DFT results

Crystal, Space group, System, Functional, Result
orthorhombic Zn2GaVN4, Pbca, substitutional carbon on the nitrogen site (C_N), "the study of a defect (r2SCAN, against HSE06's band edges)", defect formation energy at mid-gap under the most favorable growth conditions 2.39 eV
triclinic ordered Hf1.5Zr1.5Mo2N3S4Br2F, P1, substitutional phosphorus on the sulfur site (PS), "the study of a defect (r2SCAN+rVV10, against HSE06's band edges)", defect formation energy at mid-gap under the most favorable growth conditions 2.47 eV
cubic Sr2HfSiO6, Fm-3m, silver in an interstitial position (Ag_i), "the study of a defect (r2SCAN, against HSE06's band edges)", "defect formation energy at mid-gap under the most favorable growth conditions 7.67 eV; Ag_i formation energy (EF at midgap, elemental Ag reference) 7.67 eV"
monoclinic LaGaSi5N8, Cm, substitutional boron on the silicon site (BSi), "the study of a defect (r2SCAN, against HSE06's band edges)", defect formation energy at mid-gap under the most favorable growth conditions 1.12 eV
monoclinic Bi25VO40, C2, hydrogen in an interstitial position (H_i), "the study of a defect (r2SCAN, against HSE06's band edges)", defect formation energy at mid-gap under the most favorable growth conditions -0.39 eV
tetragonal AgZn2AlTe4, I-4, hydrogen in an interstitial position (H_i), "the study of a defect (r2SCAN, against HSE06's band edges)", defect formation energy at mid-gap under the most favorable growth conditions 1.93 eV
tetragonal Ag2SiAs2, I-42d, hydrogen in an interstitial position (H_i), "the study of a defect (r2SCAN+rVV10, against HSE06's band edges)", defect formation energy at mid-gap under the most favorable growth conditions 1.71 eV
monoclinic AgZnGaTe3, Cm, hydrogen in an interstitial position (H_i), "the study of a defect (r2SCAN+rVV10, against HSE06's band edges)", defect formation energy at mid-gap under the most favorable growth conditions 1.79 eV
orthorhombic PdS2, -, hydrogen in an interstitial position (H_i), "the study of a defect (r2SCAN+rVV10, against HSE06's band edges)", defect formation energy at mid-gap under the most favorable growth conditions 1.42 eV
orthorhombic ZnBeO2, Pca21, gold in an interstitial position (Au_i), "the study of a defect (r2SCAN, against HSE06's band edges)", "defect formation energy at mid-gap under the most favorable growth conditions 6.02 eV; Au_i formation energy (EF at midgap, elemental Au reference) 6.02 eV"
triclinic Li3Cu3Zn2Al6SeS13, P1, substitutional phosphorus on the sulfur site (PS), "the study of a defect (r2SCAN, against HSE06's band edges, with one trapped carrier's self-interaction removed)", defect formation energy at mid-gap under the most favorable growth conditions 0.03 eV
orthorhombic MgAl2GeP4, Pmn21, substitutional silicon on the phosphorus site (SiP), "the study of a defect (r2SCAN, against HSE06's band edges)", defect formation energy at mid-gap under the most favorable growth conditions 2.65 eV
monoclinic Ga2Te3, Cc, substitutional silicon on the gallium site (SiGa), "the study of a defect (r2SCAN+rVV10, against HSE06's band edges)", defect formation energy at mid-gap under the most favorable growth conditions 0.85 eV
orthorhombic LaTiO2N, P212121, substitutional fluorine on the oxygen site (FO), "the study of a defect (r2SCAN, against HSE06's band edges)", defect formation energy at mid-gap under the most favorable growth conditions 0.12 eV
trigonal Sc2WO6, P321, fluorine in an interstitial position (F_i), "the study of a defect (r2SCAN, against HSE06's band edges)", "defect formation energy at mid-gap under the most favorable growth conditions 2.14 eV; F_i formation energy (EF at midgap, elemental F reference) -0.87 eV"
Y2O2(CN2), P-3m1, F on O's site, "the study of a defect (r2SCAN, against HSE06's band edges)", defect formation energy at mid-gap under the most favorable growth conditions -0.15 eV